We ran PBEsol on BeHgSnSe4 (space group I-4) and found that its ΔH_f is -0.40 eV atom⁻¹.